Computed values

Experimentally, Ni3Mn (Pm-3m) has an ordered moment of 3.18 μB (Cu3Au type, ordered, for Mn, 298 K, neutron diffraction). We ran DFT-LDA on Cu3Au-type Ni3Mn and found that its DOS within ~0.2 eV of EF is 1.301 states/eV per atom, its mean Fermi speed is 2.168 10⁵ m/s, its spin polarization ratio near the Fermi energy is 24.27 % and its max. atomic spin moment ms is 2.703 μ_B.

We ran GFN1-xTB (tight binding) on SnSi3Ge4 (space group P3m1) (+0.5% biaxial strain in the (11-20) plane) and found that its DOS within ~0.2 eV of EF is 0.056 states/eV per atom, its strain energy per atom is 0.448 meV per atom and its mean in-plane normal stress in the tension-positive convention is 0.604 GPa.

We ran DFT (PBEsol) on HgZnAl6 (space group P4/mmm) and found that its DOS within ~0.2 eV of EF is 0.370 states/eV per atom.

When TiMoS3Se (space group P3m1) is calculated with r²SCAN+rVV10 (remark: doubtful), the DOS within ~0.2 eV of EF is 0.112 states/eV per atom.

We ran DFT-LDA on AlBNAs (space group R3m) (constrained to the AlBNP lattice) and found that its DOS within ~0.2 eV of EF is 0.241 states/eV per atom.

We ran r2SCAN meta-GGA on ScNbH2 (space group Pmmm) (+2.4% uniaxial strain along [100], other dimensions held) and found that its DOS within ~0.2 eV of EF is 0.393 states/eV per atom, its strain energy per atom is 4.805 meV per atom and its axial stress under uniaxial loading (tensile positive) is 5.593 GPa.

We ran DFT (PBEsol) on TiWN2 (space group P3m1) and found that its DOS within ~0.2 eV of EF is 0.224 states/eV per atom and its mean Fermi speed is 2.538 10⁵ m/s.

When Mg2Co3Cu3C2 (space group P-4m2) (2.5 GPa) is calculated with DFT (PBEsol), the DOS within ~0.2 eV of EF is 0.592 states/eV per atom.

We ran DFT-LDA on Co2NiSn2S2 (space group C2/m) (biaxial ε∥ = -2.25%, (001) plane) and found that its DOS within ~0.2 eV of EF is 0.789 states/eV per atom and its max. atomic spin moment ms is 0.000 μ_B.

We ran DFT (PBEsol) on W3Mn3Pt2 (space group P-6m2) (biaxial ε∥ = +3%, (11-20) plane) and found that its DOS within ~0.2 eV of EF is 0.981 states/eV per atom, its strain energy per atom is 35.32 meV per atom and its mean in-plane normal stress in the tension-positive convention is 13.54 GPa.

We ran DFT (PBEsol) on B1 NbC and found that its DOS within ~0.2 eV of EF is 0.358 states/eV per atom and its mean Fermi speed is 8.208 10⁵ m/s.

We ran revPBE on an isolated sheet of TaSnSe4 and found that its DOS within ~0.2 eV of EF is 0.264 states/eV per atom.